barium yttrium selenide Ba$_2$YSe$_3$ (space group C2/m) by r2SCAN+rVV10 -> ε″ (interband, 3 eV) 0.35, ε″ (interband, 5 eV) 5.8
Cd$_2$(BO$_3$)(OH)·H$_2$O (space group P1) by r2SCAN meta-GGA -> V/N 10.7 Å3/atom
TlCdFe2Br8 (space group P1) by HSE06 hybrid DFT -> size of the largest magnetic moment inside any iron atomic sphere 3.91 μ_B, size of the largest magnetic moment inside any bromine atomic sphere 0.16 μ_B
Tl2SmErSe4 (space group P2/m) by r2SCAN+rVV10 -> closest Er–Se contact distance 2.85 Å, closest Sm–Se contact distance 2.91 Å, closest Tl–Se contact distance 3.26 Å